## BHf4N4Ti (space group I4/m, tetragonal)
vdW-DF2 results
volume: 12.5 Å³ per atom

## Ba2YZrO6 (space group C2/m), +0.75% biaxial strain in the (010) plane
OFR2 results
electronic density of states near the Fermi level (within about 0.2 eV): 1.020 states/eV per atom

## AgIn2F7 (silver indium fluoride) (space group R-3m, rhombohedral)
r²SCAN results
volume: 13.3 Å³ per atom

## IPbSbSe2 (space group C2/m, monoclinic), under an applied pressure of 6 GPa
HSE12 results
calculated E_g: 1.38 eV

## Ti4Mo3 intermetallic (space group Cm, monoclinic), biaxial ε_∥ = -2%, (010) plane
HSE06 results
calculated E_g: 0.00 eV

## CoFe6Ni7 intermetallic (space group P4/mmm, tetragonal)
PBEsol results
volumetric mass density: 8.928 g/cm³
average nearest-neighbour interatomic distance: 2.456 Å
cell parameter a: 2.456 Å
length of lattice vector c: 24.81 Å
mean bond length between the Co site and its 12 nearest neighbours: 2.456 Å

## Y6ScGaN8 (space group P2/m)
r²SCAN results
E_onset (α = 10 μm⁻¹): 1.745 eV
reflectivity at 589 nm: 29.09 %
refractive index n (λ = 589 nm): 3.154
extinction coefficient at 589 nm: 0.733
refractive index n (λ = 193 nm): 2.562
extinction coefficient at 193 nm: 1.360

## Fe6Al2PN (space group C2/m)
HSE06 results
remark: doubtful
formation energy from the elements: 0.00 eV atom⁻¹

## RbKPb2Bi2 intermetallic (space group P3m1, trigonal)
PET-MAD-S 1.6 (machine-learned potential) results
volume: 41.3 Å³ per atom

## Ca2MgRhO6 (calcium magnesium rhodium oxide) (space group R-3, rhombohedral), -3.6% biaxial strain parallel to (0001), zero out-of-plane strain
PBEsol results
remark: not the ground state; doubtful
energy difference ΔE with respect to the unstrained lattice: 37.69 meV atom⁻¹
avg. in-plane stress (+ = tension): -15.86 GPa

## MnFe6Ge6 (manganese iron germanide) (space group Immm, orthorhombic)
MACE-MPA-0 (machine-learned potential) results
formation energy from the elements: -0.08 eV atom⁻¹

## Mn6O (space group P-31m), -1.5% uniaxial strain along [11-20]
PBEsol+DMFT results
maximum long-time d-shell magnetic moment in the paramagnetic phase: 0.619 Bohr magnetons
maximum short-time (τ = 0) d-shell moment: 2.177 Bohr magnetons
quasi-particle mass in units of the bare band mass: 1.836

## Se7Sn4TeZn4 (space group P3m1, trigonal), constrained to the Hg4Zn4Se7Te lattice
LDA results
electronic density of states near the Fermi level (within about 0.4 eV): 0.164 states/eV per atom

## Sc2RePt3Si4 (scandium rhenium platinum silicide) (space group P-4m2, tetragonal)
PBEsol results
volume: 16.2 Å³ per atom

## Ag2AlGaS4 (space group I-42m)
MACE-MPA-0 (machine-learned potential) results
formation energy from the elements: -0.61 eV atom⁻¹

## Hg2Pb2S3Te (space group Pmmm, orthorhombic)
HSE06 results
remark: doubtful: it includes the strain energy of another functional's geometry
formation energy from the elements: -0.23 eV atom⁻¹

## Ta6ON5 (space group I4/mmm)
HSE06 results
electronic density of states near the Fermi level (within about 0.4 eV): 0.394 states/eV per atom

## F3PSe (space group Pmn2_1, orthorhombic), under an applied pressure of 8 GPa
HSE06+D3 results
volume: 14.6 Å³ per atom

## CaLaSe2 (calcium lanthanum selenide) (space group P4/mmm, tetragonal), biaxial ε_∥ = +1.5%, (001) plane
r²SCAN results
ε_zz (z normal to the (001) plane): -0.389 %

## Hf2TaVCr8 intermetallic (space group P-4m2, tetragonal)
MACE-MPA-0 (machine-learned potential) results
volume: 14.2 Å³ per atom

## Ti5Co3 intermetallic (space group P4/mmm, tetragonal), under an applied pressure of 12 GPa
PBEsol results
total magnetic moment per atom: 0.04 μ_B/atom

## CaTiPb2O6 (calcium titanium lead oxide) (space group P4mm, tetragonal), biaxial ε_∥ = +0.75%, (001) plane
PET-OMat-S (machine-learned potential) results
remark: doubtful: it relaxed to a cell whose proportions differ from the given one's by over 8%
volume: 15.1 Å³ per atom

## Cu2HgIn2S5 (copper mercury indium sulfide) (space group Cm, monoclinic)
PBEsol results
volume: 21.7 Å³ per atom

## Ag2AuSb4 (silver gold antimonide) (space group C2/m, monoclinic), biaxial ε_∥ = +0.5%, (001) plane
PBEsol results
electronic density of states near the Fermi level (within about 0.2 eV): 0.471 states/eV per atom
energy difference ΔE with respect to the unstrained lattice: 0.215 meV atom⁻¹
avg. in-plane stress (+ = tension): 0.412 GPa